{"compound": "unpassivated TiN(100) surface", "system": "reaction BCl3 → BCl2* + Cl* (dissociative adsorption), surface cell area 1.16 nm²", "method": "r²SCAN+rVV10", "Bader partial charge of the reacting titanium atom at the transition state [e]": 1.89, "Bader partial charge of the reacting nitrogen atom at the transition state [e]": -2.15, "Bader partial charge of the reacting boron atom at the transition state [e]": 2.07, "Bader partial charge of the reacting chlorine atom at the transition state [e]": -0.67}